{"compound": "α-cristobalite SiO2(101) with 4.9 F atoms per nm²", "system": "etch step (*O)3SiF + CF3(g) → (*O)2SiF• + *OCF3 (CF3• breaking the Si-O back bond, from the O side), 1.63 nm² surface cell", "method": "r2SCAN+rVV10", "remark": "other bonds change too", "ZPE correction to Ea (from the adsorbed state) [eV]": -0.04, "ZPE(TS) − ZPE(separated reactants) [eV]": -0.03}
{"compound": "additional O atom in a-Mo36Si18N46", "system": "in one cell, at the most stable site, with nearby atoms Si 1.65, Mo 2.03, Mo 2.08 Å away", "method": "r²SCAN", "remark": "a learned potential made the glass", "vibrational frequency ν_min of O (lowest of 3 modes, fixed host) [cm⁻¹]": 369, "ν2 of O (fixed host, ν1 ≤ ν2 ≤ ν3) [cm⁻¹]": 482, "wavenumber of the highest of three localised oxygen modes in a rigid host [cm⁻¹]": 782}
{"compound": "additional Cl atom in a-Mo2C", "system": "averaged over supercells, no ZPE correction", "method": "PBEsol on rescaled r2SCAN geometries", "remark": "not checked against measurements; a site's energy may be too low, if the glass itself settled; a most stable site has a host atom moved to another place, and a lower one may have been missed; an unconverged hop may be higher; the glass itself settled at a site, which makes this unsure; for H in metallic glasses such barriers are mostly above the measured ones; a learned potential made the glass", "energy barrier to diffusion E_diff [eV]": 3.33}
{"compound": "beta-Ga2O3", "space_group": "C2/m", "system": "Mg on Ga's site next to Zn on Ga's site, charge 0, spin 1, on the Ga site with 4 O at a mean 1.84 Å and the Ga site with 6 O at a mean 2.00 Å, about C1 symmetry, nucleus: O with 1 Ga at 1.89 Å, 1 Zn at 1.98 Å and 1 Mg at 2.07 Å, with the most spin", "method": "r2SCAN on HSE06 geometries", "remark": "the ground state is unsure", "quadrupolar coupling constant χ of oxygen-17 [MHz]": -9.89, "spin density integrated over the atom's Voronoi cell [electrons]": 0.701}
{"compound": "a bilayer of GaSe-type Ga2SSe (Se-Ga-Ga-S from the bottom) on SnS2 with its upper layer shifted 7/12 of the cell's long diagonal from AbC CaaC stacking", "system": "sites lettered from the bottom, anions in capitals, strained to a common lattice, AbC AbbA is at 1/3", "method": "r2SCAN+rVV10", "remark": "not checked against measurements", "energy relative to AbC AbbA stacking [meV per unit cell]": 6.48, "vertical separation between the closest atomic planes of neighboring layers [Å]": 3.264, "potential step ΔV (upper minus lower vacuum) [mV]": -164.3}
{"compound": "amorphous Si3N4 with 4.3 NH2 and 4.3 NH per nm²", "system": "band of the bend of NH bonded to Hf and Si (one mode per cell) at the reacting site after the step N-H* + Hf(NMe2)4 → N-Hf(NMe2)3* + HNMe2, 1.2 nm² cell", "method": "r2SCAN+rVV10", "remark": "one small patch, and a learned potential made the glass; the product may have lower forms", "fraction of the band's vibrational character from the assigned motion [%]": 78}
{"compound": "zincblende InP", "system": "defect pair of a substitutional cadmium impurity at the indium site and a vacancy on the phosphorus sublattice, charge +2, atom: In with 3 P at 2.49 to 2.50 Å, 3.1 Å from the defect", "method": "r2SCAN ΔSCF", "remark": "such values missed their lab check, which had only other elements; one k-point can split like atoms by about 0.3 eV", "In 3d core-electron binding energy shift (ΔCEBE) relative to the pristine lattice [eV]": 1.04, "initial-state In 3d binding-energy shift with respect to the pristine crystal [eV]": 1.09, "final-state contribution to the In 3d core-level shift relative to the perfect crystal [eV]": -0.05}
{"compound": "a-In-Zn-O (cation ratio In:Zn = 1:3)", "system": "Zn atom (bonded to 4 O; 3.00 Å from the defect) at interstitial H (charge +1; as a hydroxyl; nearest metals Zn at 2.4 Å, Zn at 2.4 Å, Zn at 2.5 Å, Zn at 2.5 Å and In at 3.0 Å)", "method": "r²SCAN", "remark": "such values missed their lab check; a learned potential made the glass; includes a lasting rearrangement of the glass; the sign means little, as η is near 1", "⁶⁷Zn quadrupolar coupling constant C_Q [MHz]": 24.9, "asymmetry parameter η of the electric field gradient tensor": 1}
{"compound": "AlF3 + SiH(CH3)3 → AlHF2 + SiF(CH3)3 (gas-phase ligand exchange)", "method": "ωB97X-D3(BJ)", "ΔS‡ (298 K, 1 bar, singlet path, vs. separated reactants) [J/(mol K)]": -158.9, "ΔZPE‡ (singlet, relative to separated reactants) [kJ mol⁻¹]": 4.3}
{"compound": "rutile GeO2", "space_group": "P42/mnm", "system": "Os on Ge's site, net spin 0 μB at charge +2 and 1 μB at charge +1", "method": "HSE06", "remark": "such barriers missed their lab check, and real ones can be far lower", "classical activation energy for electron capture at charge +2, from the CC diagram [eV]": 1.54, "activation barrier for capture of an electron at charge +2, Marcus model [eV]": 1.62, "height of the crossing point above the initial-state minimum in the configuration coordinate diagram, hole capture at q = +1 [eV]": 0.00, "Marcus barrier height for hole trapping at the defect with charge +1 [eV]": 0.00}
{"compound": "bare θ-TaN(0001), ending in Ta", "system": "etch step ClF3(g) → Cl (on 3 Ta) + 3 F (each on 3 Ta) (ClF3 breaking its Cl-F bond), 0.89 nm² cell", "method": "RPBE//r2SCAN+rVV10", "remark": "not checked against measurements; its electronic state is in doubt; the surface is metastable, as it has a lower form", "ΔE_rxn (separated reactants → product) [eV]": -13.99}
{"compound": "a-Ga-Zn-O (cation ratio Ga:Zn = 2:1)", "system": "Zn atom (bonded to 4 O; 3.54 Å from the defect) at interstitial H (charge +1; as a hydroxyl; nearest metals Ga at 2.5 Å, Zn at 2.6 Å, Ga at 3.2 Å, Zn at 3.3 Å and Ga at 3.3 Å)", "method": "HSE06 on r2SCAN geometries", "remark": "such values missed their lab check; a learned potential made the glass; includes a lasting rearrangement of the glass", "⁶⁷Zn quadrupolar coupling constant C_Q [MHz]": 47.3}